At the DFT-r2SCAN level, Th2GeSe(100) surface (I41/amd, tetragonal) shows an adsorption energy of whole H2 in r2SCAN of -0.22 eV.
According to DFT-r2SCAN, Sc4Hf3O12(100) surface (P-1, triclinic) has an adsorption energy of whole H2 in r2SCAN of -0.16 eV.
According to DFT-r2SCAN, orthorhombic magnesium silicon nitride(100) surface (Pna21, orthorhombic) has an adsorption energy of whole H2 in r2SCAN of -0.20 eV.
At the DFT-r2SCAN level, Ac6PtI10(001) surface (P-1, triclinic) shows an adsorption energy of whole H2 in r2SCAN of -0.06 eV.
At the DFT-r2SCAN level, Ca2Zr3O8(001) surface (C2/m, monoclinic) shows an adsorption energy of whole H2 in r2SCAN of -0.09 eV.
At the DFT-r2SCAN level, the (100) surface of Hf2Zr4SiBr12 (P-1) shows an adsorption energy of whole H2 in r2SCAN of -0.21 eV.
At the DFT-r2SCAN level, CuTa2S4(001) surface (Pmn21, orthorhombic) shows an adsorption energy of whole H2 in r2SCAN of -0.48 eV.
According to DFT-r2SCAN, the (100) surface of NaReO3 (P21/m) has an adsorption energy of whole H2 in r2SCAN of -0.11 eV.
According to DFT-r2SCAN, Zr2MoCN(001) surface (P4/nmm, tetragonal) has an adsorption energy of whole H2 in r2SCAN of -0.11 eV.
According to DFT-r2SCAN, the (110) surface of cubic BaZrO3 (Pm-3m) has an adsorption energy of whole H2 in r2SCAN of -0.16 eV.
At the DFT-r2SCAN level, MoGaAl(001) surface (I41/amd, tetragonal) shows an adsorption energy of whole H2 in r2SCAN of -0.65 eV.
At the DFT-r2SCAN level, Y6PtTe5(01-14) surface (P-3m1, trigonal) shows an adsorption energy of whole H2 in r2SCAN of -0.16 eV.
According to DFT-r2SCAN, MgW6O12(11-20) surface (R-3, rhombohedral) has an adsorption energy of whole H2 in r2SCAN of -0.34 eV.
According to DFT-r2SCAN, Pd2Ta5Mo2N6(0001) surface (R3m, rhombohedral) has an adsorption energy of whole H2 in r2SCAN of -0.28 eV.
According to DFT-r2SCAN, LuBiO2(01-12) surface (R-3m, rhombohedral) has an adsorption energy of whole H2 in r2SCAN of -0.14 eV.
According to DFT-r2SCAN, SrReO4(010) surface (Cmcm, orthorhombic) has an adsorption energy of whole H2 in r2SCAN of -0.08 eV.
At the DFT-r2SCAN level, the (110) surface of TaW7 (Im-3m) shows an adsorption energy of whole H2 in r2SCAN of -0.44 eV.
At the DFT-r2SCAN level, the (110) surface of Co4Ga3Sn (Im-3m) shows an adsorption energy of whole H2 in r2SCAN of -0.40 eV.
At the DFT-r2SCAN level, the (110) surface of RhPdIn2 (Fm-3m) shows an adsorption energy of whole H2 in r2SCAN of -0.19 eV.
At the DFT-r2SCAN level, Y6AuTe5(01-14) surface (P-3m1, trigonal) shows an adsorption energy of whole H2 in r2SCAN of -0.17 eV.
At the DFT-r2SCAN level, MgNi3N(111) surface (Pm-3m, cubic) shows an adsorption energy of whole H2 in r2SCAN of -0.09 eV.
At the DFT-r2SCAN level, monoclinic molybdenum(IV) oxide(10-1) surface (P21/c, monoclinic) shows an adsorption energy of whole H2 in r2SCAN of -0.29 eV.
At the DFT-r2SCAN level, the (010) surface of Ca5Tc6O24 (C2) shows an adsorption energy of whole H2 in r2SCAN of -0.09 eV.
According to DFT-r2SCAN, a (110)-oriented surface of Ta2O5 (ditantalum pentoxide) (I4/m, tetragonal) has an adsorption energy of whole H2 in r2SCAN of -0.10 eV.
According to DFT-r2SCAN, La6MoO12(0001) surface (R-3, rhombohedral) has an adsorption energy of whole H2 in r2SCAN of -0.08 eV.
At the DFT-r2SCAN level, the (001) surface of Pr13In4As10 (Immm) shows an adsorption energy of whole H2 in r2SCAN of -0.09 eV.
According to DFT-r2SCAN, Sc7Ge3S4(001) surface (I4/mmm, tetragonal) has an adsorption energy of whole H2 in r2SCAN of -0.10 eV.
According to DFT-r2SCAN, La3AsTe3(100) surface (P213, cubic) has an adsorption energy of whole H2 in r2SCAN of -0.17 eV.
According to DFT-r2SCAN, the (110) surface of TaMoO4 (P-421m) has an adsorption energy of whole H2 in r2SCAN of -0.42 eV.
At the DFT-r2SCAN level, the (110) surface of Lu2SnS4 (Pnma) shows an adsorption energy of whole H2 in r2SCAN of -0.19 eV.
At the DFT-r2SCAN level, MnRh2Ga2Al2(001) surface (P4mm, tetragonal) shows an adsorption energy of whole H2 in r2SCAN of -0.19 eV.
At the DFT-r2SCAN level, IrMoO6(001) surface (P21/c, monoclinic) shows an adsorption energy of whole H2 in r2SCAN of -0.08 eV.